{"compound": "baddeleyite (zirconia)", "system": "Tc substituting for Zr, charge 0, spin 3/2, about C1 symmetry, nucleus: O with 1 Tc at 1.94 Å and 2 Zr at 2.07 to 2.18 Å, 1.94 Å from the atom with the most spin", "method": "HSE", "¹⁷O hyperfine coupling (Axx + Ayy + Azz)/3 [MHz]": -1.56, "axial component of the ¹⁷O hyperfine tensor, (A∥ − A_iso)/2 [MHz]": 3.58, "¹⁷O nuclear quadrupole coupling e²Qq/h [MHz]": -3.21, "nuclear quadrupole coupling asymmetry η": 0.36, "spin density integrated over the atom's Voronoi cell [electrons]": 0.116, "s-projected spin magnetization within the atom's PAW sphere [electrons]": 0.001}